AuIn2 in Fm-3m, Au-site Ti, sublattice concentration 1/8 by r2SCAN => substitution energy 1.66 eV
delafossite PdCoO2 in R-3m, Sc substituting for Co, 1 in 7 by HSE06 => substitution energy -4.70 eV
Y6PdNi in Pmc21, Y-site Ti (site 2 of 4), sublattice concentration 1/24 by vdW-DF2 (remark: doubtful: it includes the strain energy of another functional's geometry) => substitution energy 1.14 eV
RbK2Cu3As2 in R-3m, As-site Sn, sublattice concentration 1/8 by r2SCAN => substitution energy 2.16 eV
ordered Hf0.4Zr0.6Se2 in P-1, Se-site As (site 3 of 5), sublattice concentration 1/20 by r2SCAN+D3(BJ) => substitution energy 2.23 eV
Sc2Pd3Al in P-3m1, Al-site In, sublattice concentration 1/8 by SevenNet-l3i5 (machine-learned potential) => substitution energy 0.08 eV
WNi4 in C2/m, Ni-site Pt, sublattice concentration 1/24 by PBEsol => substitution energy -0.20 eV
Ti2V2GeSi in P4mm, Hf substituting for V, 1 in 8 by r2SCAN => substitution energy 0.88 eV